Calculated properties

Compound	Symmetry	Method	Remark	Result
Pt3Te2Se	R32	HSE06	doubtful: it includes the strain energy of another functional's geometry	formation energy referenced to the P63/mmc phases of PtTe and PtSe 0.885 meV/atom
tetragonal BaZrIr	P4/nmm	optB88-vdW	doubtful: it includes the strain energy of another functional's geometry	E_form -0.55 eV atom⁻¹